Q: What does harmonic transition-state theory on RPBE//rev-vdW-DF2 give for Al(CH₃CH(CH₂)CH₃)3Cl* + RuCl₃* → Al(CH₃CH(CH₂)CH₃)2Cl* + Ru(CH₃CH(CH₂)CH₃)Cl₃* on the Al/Ru-terminated RuAl(110) surface?
A: The log10 k_fwd (s⁻¹ per site, unit coverages) at 200 °C is 5.5, the log10 k_fwd (s⁻¹ per site, unit coverages) at 300 °C is 6.7, the log10 k_fwd (s⁻¹ per site, unit coverages) at 400 °C is 7.5 and the log10(k_rev/s⁻¹) at 300 °C, per site at unit coverages is -5.5.

Q: What does PBEsol with a finer k-mesh on r²SCAN+rVV10 geometries give for a ferroelectric Pca2_1 Hf₀.₅Zr₀.₅O₂(001) film sandwiched between Mo(110) electrodes under short-circuit conditions (8 cation planes thick, ordered alloy, bcc Mo strained to fit the film, abrupt single-domain model, polarization counted from cubic fluorite, with 1/2 O added and 1/2 H added for each outermost cation at its top interface, at the bottom electrode) (remark: the same calculation in r2SCAN+rVV10 missed its lab check; includes any change in the interface's bonding)?
A: The change in the interfacial barrier EC − EF on ferroelectric switching (P away from minus toward the electrode) is 0.06 eV.

Q: What does r²SCAN ΔSCF on HSE06 geometries give for an O atom (bonded to 4 Hf at 2.11 to 2.66 Å; 2.2 Å from the defect's centre; 1.7 Å into the amorphous HfO2 from the SiO2/HfO2 interface nearest the channel's upper face) at an O vacancy (charge +2; 3.5 Å into the amorphous HfO2 from the SiO2/HfO2 interface nearest the channel's upper face) in a stack of HfO₂/SiO₂ on a (110)-oriented silicon substrate (remark: atoms' shifts narrowly missed their lab check; one small model of the interface; includes a wider rearrangement of the stack; atoms move off their sites; the defect has rebonded away from its first site; a final state kept from drawing electrons into an empty level; includes this model's interface dipole)?
A: The ΔBE of O 1s (reference: mean line inside the a-SiO₂ on top of the channel, defect absent) is -0.90 eV.

Q: What does r²SCAN-D4/SMD//B3LYP-D4 give for the aqueous reaction H2O2 + H16GeO2Si9 (SMILES O[Si]1(O)[SiH]2[SiH2][SiH]3[SiH2][SiH]([SiH2]2)[SiH2][GeH]1[SiH2]3) → H2O + H16GeO3Si9 (SMILES O[Si]1(O)[O][GeH]2[SiH2][SiH]3[SiH2][SiH]([SiH2][SiH]1[SiH2]3)[SiH2]2) (1 mol dm⁻³ in pure water, undissociated forms, no explicit solvent) (remark: checked against only a few measurements)?
A: The Gibbs free energy change for the reaction at 25 °C is -439.1 kJ mol⁻¹.